Computed values

* Cu1 Mn2 Pd6 (P4_2/mnm, No. 136): r2SCAN + SOC orbital moment of Mn for c-axis magnetisation 0.018 Bohr magnetons, m_orb(Mn) for M ∥ a 0.016 Bohr magnetons
* FeIrBr6 (P-31c): r2SCAN + SOC orbital moment of Br for c-axis magnetisation 0.010 Bohr magnetons, m_orb(Br) for M ∥ [1 −1 0] 0.009 Bohr magnetons
* Cu1 Mn1 S2 (R3m, No. 160): r2SCAN + SOC copper orbital moment m_orb for the [1 0.50 0] spin direction 0.019 Bohr magnetons
* CuNiSe2 (Pc): r2SCAN + SOC Ni orbital moment for magnetization along the b axis 0.047 Bohr magnetons, nickel orbital moment m_orb for the [1 0 0.36] spin direction 0.043 Bohr magnetons
* Fe14 Si1 W1 (Cmmm, No. 65): r2SCAN + SOC W orbital moment for magnetization along the b axis 0.030 Bohr magnetons, orbital moment of W for c-axis magnetisation 0.065 Bohr magnetons, orbital moment of Si for c-axis magnetisation -0.003 Bohr magnetons
* Cr1 Cu1 K2 Se4 (Fddd, No. 70): r2SCAN + SOC orbital moment of Se for c-axis magnetisation 0.009 Bohr magnetons, Se orbital moment for magnetization along the b axis 0.007 Bohr magnetons
* Co2Pd2Pt (Immm): r2SCAN + SOC Pd orbital moment for magnetization along the b axis 0.026 Bohr magnetons, Pt orbital moment for magnetization along the b axis 0.092 Bohr magnetons, orbital moment of Pd for c-axis magnetisation 0.026 Bohr magnetons, orbital moment of Pt for c-axis magnetisation 0.081 Bohr magnetons
* In1 Mn1 Pt6 (Fm-3m, No. 225): r2SCAN + SOC orbital moment of Mn for c-axis magnetisation 0.033 Bohr magnetons, m_orb(Mn) for M ∥ a 0.034 Bohr magnetons
* C2 Cr4 Ga1 Zn1 (P-6m2, No. 187): r2SCAN + SOC orbital moment of Ga for c-axis magnetisation -0.002 Bohr magnetons, m_orb(Ga) for M ∥ a 0.000 Bohr magnetons
* Fe6 Ge4 Zr1 (R-3m, No. 166): r2SCAN + SOC orbital moment of Fe for c-axis magnetisation 0.063 Bohr magnetons, m_orb(Fe) for M ∥ a 0.063 Bohr magnetons
* As1 Cr1 Ni1 (P-62m, No. 189): r2SCAN + SOC orbital moment of Cr for c-axis magnetisation -0.005 Bohr magnetons, m_orb(Cr) for M ∥ a -0.010 Bohr magnetons, m_orb(Ni) for M ∥ a 0.012 Bohr magnetons
* B1 Ca1 Fe1 N1 (P4/nmm, No. 129): r2SCAN + SOC orbital moment of Fe for c-axis magnetisation 0.044 Bohr magnetons, m_orb(Fe) for M ∥ a 0.079 Bohr magnetons
* Al8 Co2 Fe1 (Immm, No. 71): r2SCAN + SOC Fe orbital moment for magnetization along the b axis 0.023 Bohr magnetons, iron orbital moment m_orb for the [1 0 −0.47] spin direction 0.029 Bohr magnetons
* Fe1 Se4 V1 (Cm, No. 8): r2SCAN + SOC iron orbital moment m_orb for the [−0.62 0 1] spin direction 0.048 Bohr magnetons, vanadium orbital moment m_orb for the [−0.62 0 1] spin direction -0.003 Bohr magnetons, iron orbital moment m_orb for the [0.39 0 1] spin direction 0.053 Bohr magnetons, vanadium orbital moment m_orb for the [0.39 0 1] spin direction -0.011 Bohr magnetons
* Co4 La1 (I4/mmm, No. 139): r2SCAN + SOC orbital moment of La for c-axis magnetisation -0.015 Bohr magnetons
* Co1 Si1 V2 (Ama2, No. 40): r2SCAN + SOC Co orbital moment for magnetization along the b axis 0.034 Bohr magnetons